Calculated properties

cluster of 5 cobalt atoms on the bare La2O3(0001) surface, hexagonal polymorph, minimum-energy configuration found, non-reacted with the surface by r2SCAN+rVV10 (remark: this method missed its lab check) → cluster binding energy per atom vs. separated adatoms on the surface (positive = bound) 1.32 eV, binding energy of one atom to the rest of the adsorbed cluster, relative to an isolated adatom (positive if bound) 1.75 eV, cluster binding energy per atom with respect to atoms in vacuum (> 0 if bound) 3.08 eV, ΔE of fission into supported clusters of size 3 and 2 1.90 eV
corundum (Al2O3), substitutional Mo on the Al site, μ_tot(q = 0) = 3 μB, μ_tot(q = -1) = 2 μB by r²SCAN (remark: this method missed its lab check) → (1-/0) CTL above the VBM 5.98 eV, (1-/0) CTL below the CBM 1.17 eV
the reaction Hf(CH3O)(MeCp)2(CH3)(NH2)* → Hf(CH3O)(MeCp)2(CH3)(NH)* + H* on Hf/N-terminated HfN(100) by harmonic transition-state theory on r2SCAN+rVV10//rev-vdW-DF2 (remark: the same calculation in rev-vdW-DF2 missed its lab check on barriers; DFT didn't follow the whole path) → log10(k1/s⁻¹), forward step, T = 200 °C 3.2, log10(k1/s⁻¹), forward step, T = 300 °C 5.0, log10(k1/s⁻¹), forward step, T = 400 °C 6.2, 300 °C reverse rate constant per site at unit coverages, log10(k/s⁻¹) 0.9
Si0.5Ge0.5(100)-(2×1) with one H per dimer atom plus 1.6 additional O per nm², recoil ejection of SiHO from the surface, single trajectory, E_recoil = 10.34 eV, SiHO with its bridging ligands kicked collectively along the outward normal, 2 Si–Ge + 1 O–Si bonds to the surface, Si depth 1.36 Å below the top atom, cell area 1.22 nm², 0 K by r2SCAN molecular dynamics → kinetic energy of the SiHO centre-of-mass motion normal to the surface after 8.19 fs 8.53 eV, kinetic energy of the SiHO centre-of-mass motion normal to the surface after 17.11 fs 5.86 eV, kinetic energy of the SiHO centre-of-mass motion normal to the surface after 29.11 fs 3.64 eV, kinetic energy of the SiHO centre-of-mass motion normal to the surface after 42.61 fs 2.80 eV, kinetic energy of the SiHO centre-of-mass motion normal to the surface after 57.61 fs 2.16 eV, kinetic energy of the SiHO centre-of-mass motion normal to the surface after 74.11 fs 1.71 eV